Simulation summary

[HSE] Al2SrAs2 [R-3m], neutral strontium vacancy defect, supercell size: 35 atoms, reference: pure elements (remark: doubtful: it includes the strain energy of another functional's geometry): formation energy = 3.39 eV
[GGA-PBEsol] CdPbAs2 [I-42d], neutral As-on-Cd antisite, 32-atom cell, from the pure elements: formation energy = 1.10 eV
[DFT-LDA] Ag6Au8Pt [R-3], neutral gold vacancy defect (next to 6 Ag and 7 Au), supercell size: 30 atoms, reference: pure elements (remark: doubtful: it includes the strain energy of another functional's geometry): formation energy = 1.48 eV
[r²SCAN] GaPdY2 [Fm-3m], neutral palladium vacancy defect, supercell size: 32 atoms, reference: pure elements: formation energy = 1.86 eV
[GGA-PBEsol] Pt6TiY [P4/mmm], neutral titanium vacancy defect, supercell size: 32 atoms, reference: pure elements: formation energy = 4.67 eV
[MACE-MPA-0 (machine-learned potential)] CaSn2Sb [P4/mmm], neutral Sn interstitial, 32-atom cell, from the pure elements: formation energy = 1.65 eV
[r²SCAN] MoTaHf2Si2 [Pmn2_1], neutral silicon vacancy defect (next to 5 Hf, 1 Mo and 3 Ta), supercell size: 24 atoms, reference: pure elements: formation energy = 4.35 eV
[MS1] Ag5Y [F-43m], neutral antisite silver on the yttrium sublattice, 24-atom supercell, Ag-rich conditions (remark: doubtful: it includes the strain energy of another functional's geometry): formation energy = 1.14 eV
[r2SCAN+SOC] YZr2Ga9 [P4/mmm], neutral Zr vacancy, 24-atom cell, from the pure elements (remark: doubtful: it includes the strain energy of another functional's geometry): formation energy = 2.16 eV
[r²SCAN] Ni5Co3 [Pmm2], neutral antisite cobalt on the nickel sublattice (site 4 of 5), 32-atom supercell, Co-rich conditions: formation energy = -0.13 eV
[GGA-PBEsol] PtAu [P4/nmm], neutral N interstitial, 36-atom cell, Pt-rich (remark: doubtful): formation energy = 2.85 eV
[r²SCAN] Zn4CdMgS6 [P3m1], neutral hydrogen in an interstitial position, supercell size: 36 atoms, reference: pure elements: formation energy = 2.43 eV